DFT results

When rock-salt MgSe (space group Fm3̄m, No. 225) is calculated with HSE06 with spin-orbit coupling where it matters, averaged at 300 K, over all directions, the HSE06 mean hole effective mass m_h* is 0.89 mₑ.
When BeCdTe₂ (space group Pca2₁, No. 29) is calculated with HSE06 with spin-orbit coupling where it matters, averaged at 300 K, the HSE06 mean hole effective mass m_h* is 0.54 mₑ.